Relaxed structures from a DFT study of Sc(N(CH3)2)3 adsorbed on Al/Sc-terminated Al3Sc(111) precovered with 10.3 Sc per nm²

They can include metastable forms and reference structures, such as a clean host or a free molecule. Learned potentials proposed many of the starting structures, and made any amorphous part.

A slab (Al84C6H18N3Sc50), relaxed in rev-vdW-DF2 with the first 56 atoms held:
161
Lattice="15.3199 0 0 -7.66 13.2674 0 0 0 27.5" pbc="T T F"
Sc 0 0 6
Al 7.66 0 6
Al 2.736 0.948 6
Al 10.396 0.948 6
Sc 5.471 1.895 6
Al 13.131 1.895 6
Al 0.547 2.843 6
Al 8.207 2.843 6
Al 3.283 3.791 6
Sc 10.943 3.791 6
Al -1.641 4.738 6
Al 6.019 4.738 6
Sc 1.094 5.686 6
Al 8.754 5.686 6
Al -3.83 6.634 6
Al 3.83 6.634 6
Al -1.094 7.581 6
Sc 6.566 7.581 6
Al 1.641 8.529 6
Al 9.301 8.529 6
Sc -3.283 9.477 6
Al 4.377 9.477 6
Al -0.547 10.424 6
Al 7.113 10.424 6
Al -5.471 11.372 6
Sc 2.189 11.372 6
Al -2.736 12.32 6
Al 4.924 12.32 6
Al 6.019 0.316 8.364
Al 13.678 0.316 8.364
Al 1.094 1.264 8.364
Sc 8.754 1.264 8.364
Al 3.83 2.211 8.364
Al 11.49 2.211 8.364
Sc -1.094 3.159 8.364
Al 6.566 3.159 8.364
Al 1.641 4.107 8.364
Al 9.301 4.107 8.364
Sc 4.377 5.054 8.364
Al 12.037 5.054 8.364
Al -0.547 6.002 8.364
Al 7.113 6.002 8.364
Al 2.189 6.95 8.364
Sc 9.848 6.95 8.364
Al -2.736 7.897 8.364
Al 4.924 7.897 8.364
Sc 0 8.845 8.364
Al 7.66 8.845 8.364
Al -4.924 9.793 8.364
Al 2.736 9.793 8.364
Al -2.189 10.74 8.364
Sc 5.471 10.74 8.364
Al 0.547 11.688 8.364
Al 8.207 11.688 8.364
Sc -4.377 12.636 8.364
Al 3.283 12.636 8.364
Sc 12.043 0.638 10.736
Al -0.549 1.583 10.739
Sc 2.182 2.53 10.737
Al 9.845 2.525 10.743
Al 12.588 3.476 10.74
Al -0.001 4.42 10.739
Sc 7.667 4.434 10.736
Al 2.745 5.364 10.745
Al 10.399 5.382 10.745
Sc -2.186 6.312 10.736
Al 5.47 6.309 10.745
Al 0.546 7.272 10.744
Al 8.218 7.27 10.745
Sc 3.289 8.204 10.736
Al 6.012 9.168 10.745
Sc 8.743 10.11 10.736
Sc -1.093 12.005 10.737
Al 6.557 12.001 10.745
Al -6.012 12.951 10.743
Al 4.382 0.651 10.759
Al 7.099 1.595 10.76
Al 4.931 3.465 10.777
Al -4.37 8.224 10.776
Al -1.659 9.156 10.76
Al 1.113 10.115 10.76
Al -3.833 11.038 10.761
Al 3.818 11.058 10.777
Al 1.657 12.939 10.76
Al 7.726 0.079 13.02
Al -0.514 10.335 13.018
Al -2.831 12.338 13.02
Sc 15.311 0.005 13.062
Al 2.73 0.905 13.08
Al 10.36 0.975 13.082
Al 13.167 1.941 13.11
Al 8.236 2.817 13.082
Al 0.494 2.852 13.109
Al 3.313 3.841 13.102
Sc 10.951 3.797 13.062
Al -1.624 4.691 13.108
Al 5.975 4.761 13.104
Sc 1.094 5.676 13.062
Al 8.79 5.73 13.113
Al 3.846 6.588 13.112
Al 11.439 6.635 13.102
Al -1.05 7.604 13.082
Sc 6.566 7.582 13.057
Al 1.602 8.518 13.085
Al 9.305 8.482 13.103
Al 4.421 9.509 13.104
Al 7.064 10.434 13.113
Al -5.458 11.416 13.084
Al 4.949 12.276 13.1
Sc 5.469 1.901 13.27
Sc -3.284 9.472 13.273
Sc 2.194 11.373 13.271
Sc -1.09 12.01 15.192
Sc 12.009 0.62 15.428
Sc 8.735 1.244 15.44
Sc 2.226 2.514 15.428
Sc 7.659 4.396 15.436
Sc -2.18 6.363 15.43
Sc 3.266 8.244 15.437
Sc -0.007 8.891 15.44
Sc 8.791 10.125 15.438
Sc -4.334 12.637 15.44
Sc -1.088 3.168 15.51
Sc 4.394 5.033 15.494
Sc 9.876 6.982 15.494
Sc 5.446 10.754 15.493
Sc 0.017 0.001 16.019
Sc 10.94 3.8 16.02
Sc 1.11 5.712 16.02
Sc 6.577 7.591 16.003
Sc 5.637 1.453 16.532
Sc -2.968 9.849 16.534
Sc 1.722 11.472 16.533
Sc -1.091 12.013 18.193
N 5.855 0.814 18.617
N -2.524 10.36 18.618
N 1.057 11.598 18.618
H 9.389 0.346 18.727
H 3.774 0.386 18.722
H 7.757 1.759 18.732
H -1.114 8.77 18.721
H 0.923 9.479 18.729
H -4.292 11.536 18.737
C 4.554 0.903 19.304
C 6.822 1.685 19.31
C -1.949 9.19 19.306
C 1.327 10.325 19.308
C -3.757 10.765 19.315
C 1.786 12.678 19.307
H 4.231 1.955 19.424
H 6.427 2.712 19.43
H -2.699 8.385 19.432
H -4.45 9.911 19.442
H 2.414 10.151 19.428
H 2.859 12.431 19.427
H 4.584 0.459 20.321
H 7.067 1.315 20.328
H -1.574 9.439 20.32
H 0.884 10.295 20.326
H -3.555 11.166 20.331
H 1.388 12.873 20.324

A slab (Al84C6H18N3Sc50), relaxed in rev-vdW-DF2 with the first 56 atoms held:
161
Lattice="15.3199 0 0 -7.66 13.2674 0 0 0 27.5" pbc="T T F"
Sc 0 0 6
Al 7.66 0 6
Al 2.736 0.948 6
Al 10.396 0.948 6
Sc 5.471 1.895 6
Al 13.131 1.895 6
Al 0.547 2.843 6
Al 8.207 2.843 6
Al 3.283 3.791 6
Sc 10.943 3.791 6
Al -1.641 4.738 6
Al 6.019 4.738 6
Sc 1.094 5.686 6
Al 8.754 5.686 6
Al -3.83 6.634 6
Al 3.83 6.634 6
Al -1.094 7.581 6
Sc 6.566 7.581 6
Al 1.641 8.529 6
Al 9.301 8.529 6
Sc -3.283 9.477 6
Al 4.377 9.477 6
Al -0.547 10.424 6
Al 7.113 10.424 6
Al -5.471 11.372 6
Sc 2.189 11.372 6
Al -2.736 12.32 6
Al 4.924 12.32 6
Al 6.019 0.316 8.364
Al 13.678 0.316 8.364
Al 1.094 1.264 8.364
Sc 8.754 1.264 8.364
Al 3.83 2.211 8.364
Al 11.49 2.211 8.364
Sc -1.094 3.159 8.364
Al 6.566 3.159 8.364
Al 1.641 4.107 8.364
Al 9.301 4.107 8.364
Sc 4.377 5.054 8.364
Al 12.037 5.054 8.364
Al -0.547 6.002 8.364
Al 7.113 6.002 8.364
Al 2.189 6.95 8.364
Sc 9.848 6.95 8.364
Al -2.736 7.897 8.364
Al 4.924 7.897 8.364
Sc 0 8.845 8.364
Al 7.66 8.845 8.364
Al -4.924 9.793 8.364
Al 2.736 9.793 8.364
Al -2.189 10.74 8.364
Sc 5.471 10.74 8.364
Al 0.547 11.688 8.364
Al 8.207 11.688 8.364
Sc -4.377 12.636 8.364
Al 3.283 12.636 8.364
Al 4.376 0.629 10.74
Sc 12.044 0.643 10.735
Al -0.544 1.591 10.745
Al 7.122 1.573 10.745
Sc 2.192 2.521 10.737
Al 9.848 2.518 10.744
Al 4.924 3.481 10.744
Al 12.595 3.479 10.745
Sc 7.666 4.413 10.736
Al 10.389 5.377 10.745
Sc -2.2 6.319 10.735
Al -4.386 8.211 10.745
Sc 3.284 8.214 10.738
Al -1.635 9.16 10.744
Sc 8.76 10.115 10.736
Al -3.831 11.059 10.74
Sc -1.101 12.007 10.737
Al 6.562 12.001 10.743
Al -6.015 12.953 10.741
Al 0.008 4.433 10.776
Al 2.718 5.366 10.76
Al 5.49 6.324 10.76
Al 0.544 7.247 10.761
Al 8.195 7.268 10.777
Al 6.034 9.149 10.761
Al 1.099 10.128 10.76
Al 3.816 11.071 10.76
Al 1.648 12.941 10.777
Al 3.863 6.544 13.018
Al 1.546 8.548 13.02
Al 4.443 9.556 13.02
Sc 0.007 0.006 13.063
Al 7.69 0.049 13.103
Al 2.754 0.9 13.11
Al 10.352 0.97 13.103
Sc 5.472 1.885 13.063
Al 13.168 1.94 13.111
Al 0.497 2.845 13.103
Al 8.224 2.796 13.11
Al 3.327 3.813 13.083
Sc 10.944 3.792 13.057
Al -1.638 4.691 13.102
Al 5.98 4.727 13.084
Al 8.798 5.718 13.103
Al 11.44 6.643 13.112
Al -1.081 7.625 13.084
Al 9.325 8.486 13.1
Sc -3.292 9.481 13.063
Al -0.552 10.381 13.081
Al 7.076 10.451 13.083
Al -5.436 11.418 13.111
Al -2.788 12.328 13.111
Al 4.953 12.293 13.081
Sc 1.093 5.682 13.272
Sc 6.571 7.581 13.271
Sc 2.186 11.377 13.271
Sc 3.288 8.218 15.192
Sc 12.038 0.607 15.434
Sc 2.197 2.575 15.432
Sc 7.645 4.45 15.435
Sc 4.374 5.101 15.441
Sc -2.155 6.334 15.435
Sc 0.042 8.842 15.44
Sc 8.725 10.096 15.43
Sc 5.45 10.723 15.441
Sc -1.054 11.989 15.43
Sc 8.77 1.242 15.493
Sc -1.067 3.19 15.494
Sc 9.823 6.964 15.493
Sc -4.37 12.645 15.512
Sc -0.001 0.009 16.022
Sc 5.487 1.919 16.022
Sc 10.953 3.799 16.003
Sc -3.266 9.479 16.021
Sc 1.419 6.047 16.534
Sc 6.103 7.693 16.534
Sc 2.341 10.922 16.536
Sc 3.287 8.217 18.192
N 1.877 6.547 18.617
N 5.439 7.832 18.617
N 2.547 10.275 18.617
H 5.547 5.707 18.663
H -0.018 7.516 18.665
H 4.331 11.434 18.665
H 3.458 5.138 18.791
H 0.537 9.607 18.793
H 5.861 9.907 18.796
C 2.561 5.462 19.341
C 5.844 6.577 19.274
C 0.589 6.826 19.276
C 6.038 8.967 19.341
C 1.266 10.223 19.343
C 3.432 11.25 19.278
H -0.003 5.9 19.415
H 6.942 6.526 19.41
H 7.135 8.853 19.445
H 2.925 12.224 19.42
H 1.91 4.573 19.455
H 0.82 11.23 19.456
H 5.391 6.461 20.28
H 0.719 7.279 20.28
H 3.762 10.91 20.28
H 2.865 5.768 20.365
H 5.629 9.071 20.369
H 1.38 9.808 20.367

A slab (Al84C6H18N3Sc50), relaxed in rev-vdW-DF2 with the first 56 atoms held:
161
Lattice="15.3199 0 0 -7.66 13.2674 0 0 0 27.5" pbc="T T F"
Sc 0 0 6
Al 7.66 0 6
Al 2.736 0.948 6
Al 10.396 0.948 6
Sc 5.471 1.895 6
Al 13.131 1.895 6
Al 0.547 2.843 6
Al 8.207 2.843 6
Al 3.283 3.791 6
Sc 10.943 3.791 6
Al -1.641 4.738 6
Al 6.019 4.738 6
Sc 1.094 5.686 6
Al 8.754 5.686 6
Al -3.83 6.634 6
Al 3.83 6.634 6
Al -1.094 7.581 6
Sc 6.566 7.581 6
Al 1.641 8.529 6
Al 9.301 8.529 6
Sc -3.283 9.477 6
Al 4.377 9.477 6
Al -0.547 10.424 6
Al 7.113 10.424 6
Al -5.471 11.372 6
Sc 2.189 11.372 6
Al -2.736 12.32 6
Al 4.924 12.32 6
Al 6.019 0.316 8.364
Al 13.678 0.316 8.364
Al 1.094 1.264 8.364
Sc 8.754 1.264 8.364
Al 3.83 2.211 8.364
Al 11.49 2.211 8.364
Sc -1.094 3.159 8.364
Al 6.566 3.159 8.364
Al 1.641 4.107 8.364
Al 9.301 4.107 8.364
Sc 4.377 5.054 8.364
Al 12.037 5.054 8.364
Al -0.547 6.002 8.364
Al 7.113 6.002 8.364
Al 2.189 6.95 8.364
Sc 9.848 6.95 8.364
Al -2.736 7.897 8.364
Al 4.924 7.897 8.364
Sc 0 8.845 8.364
Al 7.66 8.845 8.364
Al -4.924 9.793 8.364
Al 2.736 9.793 8.364
Al -2.189 10.74 8.364
Sc 5.471 10.74 8.364
Al 0.547 11.688 8.364
Al 8.207 11.688 8.364
Sc -4.377 12.636 8.364
Al 3.283 12.636 8.364
Sc 12.043 0.639 10.734
Al -0.548 1.582 10.74
Sc 2.182 2.53 10.738
Al 9.844 2.523 10.743
Al 12.588 3.476 10.739
Al -0.001 4.42 10.739
Sc 7.667 4.434 10.736
Al 2.744 5.364 10.745
Al 10.398 5.382 10.745
Sc -2.186 6.312 10.736
Al 5.471 6.309 10.744
Al 0.546 7.274 10.744
Al 8.217 7.27 10.745
Sc 3.289 8.203 10.734
Al 6.011 9.169 10.746
Sc 8.743 10.11 10.736
Sc -1.094 12.005 10.735
Al 6.556 12.001 10.745
Al -6.012 12.951 10.744
Al 4.381 0.65 10.76
Al 7.1 1.594 10.759
Al 4.931 3.465 10.776
Al -4.37 8.224 10.775
Al -1.658 9.157 10.76
Al 1.115 10.117 10.765
Al -3.833 11.038 10.761
Al 3.814 11.059 10.783
Al 1.658 12.936 10.765
Al 7.722 0.079 13.016
Al -0.518 10.337 13.015
Al -2.826 12.338 13.024
Sc 15.312 0.005 13.063
Al 2.732 0.904 13.082
Al 10.358 0.975 13.079
Al 13.167 1.94 13.107
Al 8.236 2.818 13.082
Al 0.493 2.852 13.11
Al 3.312 3.841 13.103
Sc 10.951 3.796 13.06
Al -1.623 4.691 13.109
Al 5.974 4.762 13.104
Sc 1.095 5.676 13.061
Al 8.79 5.729 13.114
Al 3.846 6.589 13.11
Al 11.439 6.634 13.103
Al -1.05 7.604 13.083
Sc 6.566 7.583 13.057
Al 1.602 8.518 13.082
Al 9.305 8.482 13.103
Al 4.42 9.509 13.101
Al 7.064 10.434 13.113
Al -5.456 11.417 13.085
Al 4.949 12.277 13.096
Sc 5.469 1.903 13.263
Sc -3.285 9.47 13.267
Sc 2.193 11.373 13.323
Sc -1.076 12.008 15.198
Sc 12.004 0.615 15.423
Sc 8.729 1.237 15.437
Sc 2.224 2.514 15.429
Sc 7.657 4.395 15.436
Sc -2.18 6.365 15.43
Sc 3.263 8.25 15.432
Sc -0.005 8.901 15.437
Sc 8.79 10.124 15.437
Sc -4.334 12.636 15.442
Sc -1.092 3.164 15.51
Sc 4.391 5.036 15.494
Sc 9.876 6.984 15.495
Sc 5.44 10.755 15.49
Sc 0.017 -0.001 16.021
Sc 10.936 3.804 16.016
Sc 1.105 5.709 16.017
Sc 6.575 7.59 16.004
Sc 5.618 1.469 16.522
Sc -2.984 9.839 16.524
Sc 1.707 11.477 16.621
Sc -1.147 12.026 18.204
N 5.806 0.836 18.607
H 2.417 10.067 18.555
N -2.564 10.351 18.609
H 2.878 12.566 18.551
H 3.734 0.385 18.741
H 7.686 1.824 18.687
H -1.158 8.759 18.674
N 0.937 11.632 18.706
H -4.34 11.509 18.758
H 9.185 0.404 18.889
H 0.759 9.52 18.906
C 1.471 10.329 19.108
C 1.901 12.663 19.102
C 4.519 0.892 19.323
C 6.789 1.676 19.312
C -1.941 9.212 19.305
C -3.782 10.753 19.334
H 4.189 1.937 19.479
H 6.379 2.68 19.534
H -2.68 8.417 19.523
H -4.461 9.893 19.492
H 1.751 10.312 20.179
H 2.165 12.588 20.174
H 4.574 0.42 20.326
H 7.106 1.238 20.282
H -1.487 9.504 20.276
H -3.558 11.172 20.337

A slab (Al84C6H18N3Sc50), relaxed in rev-vdW-DF2 with the first 56 atoms held:
161
Lattice="15.3199 0 0 -7.66 13.2674 0 0 0 27.5" pbc="T T F"
Sc 0 0 6
Al 7.66 0 6
Al 2.736 0.948 6
Al 10.396 0.948 6
Sc 5.471 1.895 6
Al 13.131 1.895 6
Al 0.547 2.843 6
Al 8.207 2.843 6
Al 3.283 3.791 6
Sc 10.943 3.791 6
Al -1.641 4.738 6
Al 6.019 4.738 6
Sc 1.094 5.686 6
Al 8.754 5.686 6
Al -3.83 6.634 6
Al 3.83 6.634 6
Al -1.094 7.581 6
Sc 6.566 7.581 6
Al 1.641 8.529 6
Al 9.301 8.529 6
Sc -3.283 9.477 6
Al 4.377 9.477 6
Al -0.547 10.424 6
Al 7.113 10.424 6
Al -5.471 11.372 6
Sc 2.189 11.372 6
Al -2.736 12.32 6
Al 4.924 12.32 6
Al 6.019 0.316 8.364
Al 13.678 0.316 8.364
Al 1.094 1.264 8.364
Sc 8.754 1.264 8.364
Al 3.83 2.211 8.364
Al 11.49 2.211 8.364
Sc -1.094 3.159 8.364
Al 6.566 3.159 8.364
Al 1.641 4.107 8.364
Al 9.301 4.107 8.364
Sc 4.377 5.054 8.364
Al 12.037 5.054 8.364
Al -0.547 6.002 8.364
Al 7.113 6.002 8.364
Al 2.189 6.95 8.364
Sc 9.848 6.95 8.364
Al -2.736 7.897 8.364
Al 4.924 7.897 8.364
Sc 0 8.845 8.364
Al 7.66 8.845 8.364
Al -4.924 9.793 8.364
Al 2.736 9.793 8.364
Al -2.189 10.74 8.364
Sc 5.471 10.74 8.364
Al 0.547 11.688 8.364
Al 8.207 11.688 8.364
Sc -4.377 12.636 8.364
Al 3.283 12.636 8.364
Sc 12.043 0.622 10.736
Al -0.554 1.586 10.745
Sc 2.177 2.529 10.736
Al -0.009 4.42 10.745
Sc 7.661 4.424 10.738
Al 2.742 5.369 10.743
Sc -2.183 6.324 10.736
Al 0.546 7.269 10.74
Al -4.381 8.211 10.743
Sc 3.276 8.216 10.737
Al -1.638 9.162 10.74
Al 1.093 10.106 10.739
Sc 8.761 10.12 10.736
Al 3.839 11.05 10.745
Al -3.827 11.068 10.745
Sc -1.091 11.998 10.736
Al 6.565 11.995 10.745
Al -6.008 12.956 10.745
Al 1.641 12.958 10.744
Al 4.385 0.643 10.776
Al 7.095 1.575 10.76
Al 9.867 2.533 10.76
Al 4.921 3.456 10.761
Al 12.572 3.477 10.777
Al 10.411 5.358 10.76
Al 5.476 6.337 10.76
Al 8.193 7.28 10.76
Al 6.025 9.151 10.777
Al 8.24 2.754 13.019
Al 5.923 4.757 13.02
Al 8.82 5.765 13.02
Sc 0 0.001 13.057
Al 7.704 0.022 13.083
Al 2.739 0.901 13.103
Al 10.357 0.936 13.085
Al 13.175 1.928 13.104
Al 0.498 2.852 13.113
Al 3.296 3.835 13.084
Al -1.617 4.694 13.1
Sc 1.085 5.69 13.062
Al 3.825 6.59 13.081
Al 11.454 6.661 13.082
Al -1.058 7.627 13.11
Al 1.588 8.537 13.109
Al 9.33 8.503 13.082
Sc -3.275 9.483 13.062
Al 4.407 9.526 13.103
Al -0.529 10.377 13.108
Al 7.069 10.447 13.104
Al -5.435 11.416 13.113
Sc 2.189 11.362 13.062
Al -2.786 12.321 13.103
Al 4.94 12.274 13.112
Sc 5.47 1.891 13.272
Sc 10.948 3.791 13.271
Sc 6.563 7.587 13.27
Sc 7.664 4.429 15.192
Sc 12.021 0.661 15.437
Sc 8.749 1.31 15.441
Sc 2.225 2.544 15.438
Sc 4.42 5.054 15.44
Sc -2.217 6.306 15.429
Sc 9.828 6.931 15.44
Sc 3.32 8.199 15.429
Sc 8.754 10.083 15.436
Sc -1.086 12.049 15.431
Sc -1.119 3.173 15.493
Sc 0.006 8.854 15.511
Sc 5.488 10.719 15.494
Sc -4.35 12.667 15.494
Sc 0.011 0.008 16.003
Sc 1.11 5.687 16.02
Sc -3.286 9.486 16.021
Sc 2.205 11.397 16.021
Sc 5.789 2.264 16.534
Sc 10.478 3.894 16.534
Sc 6.728 7.137 16.533
Sc 7.664 4.431 18.194
N 6.24 2.77 18.618
N 9.814 4.027 18.619
N 6.94 6.495 18.618
H 7.7 1.229 18.736
H 9.75 1.903 18.717
H 4.433 3.889 18.723
H 4.876 5.998 18.738
H 10.418 6.063 18.742
H 8.812 7.501 18.721
C 6.846 1.619 19.311
C 10.121 2.759 19.304
C 4.99 3.138 19.307
C 10.506 5.126 19.316
C 5.641 6.545 19.311
C 7.883 7.395 19.305
H 6.122 0.788 19.426
H 4.325 2.262 19.434
H 11.212 2.622 19.432
H 11.587 4.915 19.434
H 5.282 7.587 19.426
H 7.456 8.41 19.429
H 7.198 1.88 20.331
H 9.671 2.709 20.317
H 5.173 3.55 20.321
H 10.101 5.299 20.335
H 5.692 6.112 20.332
H 8.148 7.033 20.32
